Calculated properties

Compound & Symmetry & Theory & Formation energy [eV atom⁻¹] \\
\hline
monoclinic EuZnB5O10 & P21/c & r²SCAN & -2.62 \\
La2MnIr4As3 & P-4m2 & r²SCAN & -0.86 \\
rhombohedral Li2FePuO6 & R3 & r2SCAN+U & -2.23 \\
monoclinic Fe2Pt8Ag & C2/m & r²SCAN & -0.18 \\